Crystal, Symmetry, System, Method, Remark, Result, measured
Ge3Si3N8, "Pm, #6", -, LDA, -, hole effective mass mh* harmonically averaged over directions 1.224 m_0, -
InScO3, R3, -, PBEsol, -, formation enthalpy -2.56 eV/atom, -
AuAl, Pm-3m, -, r2SCAN, -, density ρ 11.54 g/cm^3; average nearest-neighbor distance ⟨dNN⟩ 2.756 angstrom; a 3.182 angstrom; minimum pair distance r_min around Au sites 2.756 angstrom, "AuAl (monoclinic B31, P21/m): density = 10.7 g/cm³"
MgCe, "Pm-3m, #221", "uniaxially strained by +2.4% along [001], zero transverse strain", PET-OMat-S (machine-learned potential), -, lowest optical phonon frequency at Γ (imaginary shown as negative) 209.4 1/cm, -
Pt3ZrSi3Ge, "Pm, #6", -, PW91, doubtful: it includes the strain energy of another functional's geometry, formation enthalpy -0.50 eV/atom, -
BiCuSe2, "R3m, #160", -, rSCAN, -, density of electronic states g(E) within roughly 0.2 eV on either side of the Fermi level 0.401 states/eV per atom; average Fermi velocity 4.155 10⁵ m/s, -
PtGe3Se3Te, "P4/mmm, #123", -, LAK, doubtful, density of electronic states g(E) within roughly 0.2 eV on either side of the Fermi level 0.201 states/eV per atom, -
Al2NP, "P-6m2, #187", -, rev-vdW-DF2, -, a 3.615 angstrom; c-axis length 7.171 angstrom; density ρ 2.024 g/cm^3; average nearest-neighbor distance ⟨dNN⟩ 2.087 angstrom, -
hexagonal CrSi2, -, "uniaxially strained by +2.4% along [0001], zero transverse strain", PBEsol, -, lowest optical phonon frequency at Γ (imaginary shown as negative) 202.6 1/cm, -
SnZnO3, "R3c, #161", -, LDA, -, mean atomic volume 11.1 A^3/atom, -
W2In2GaC, Amm2, -, MACE-MPA-0 (machine-learned potential), without LO-TO splitting, highest optical phonon frequency at Γ 399 1/cm, -
Cr4TiC5, "R-3m, #166", -, PET-OMat-S (machine-learned potential), -, C44 186.4 GPa; Poisson's ratio (Voigt–Reuss–Hill average) 0.242; longitudinal sound velocity vl (polycrystalline) 9.049 km/s; polycrystalline transverse sound velocity 5.282 km/s; Debye temperature from elastic wave velocities 845.9 K, -